Simulation summary

Calculations on PbHg7SSe7 [P3m1] with GGA-PBEsol (remark: without LO-TO splitting) yield an ω_max(Γ) of 236 1/cm.
Calculations on Cd4S2SeTe [I-4m2, no. 119] (P = 1.5 GPa) with GGA-PBEsol yield a mean atomic volume of 21.8 Å3/atom.
Calculations on Zr2AgZn6 [P6/mmm, no. 191] with PET-OMAD-S (machine-learned potential) yield a lowest zone-center optical phonon frequency (negative if imaginary) of 76.55 1/cm.
With SCAN+rVV10, we obtain for Hf3NbC2Si2 [P3m1, no. 156] a near-Fermi-level density of states (DOS, window half-width ≈ 0.2 eV) of 0.419 states/eV per atom.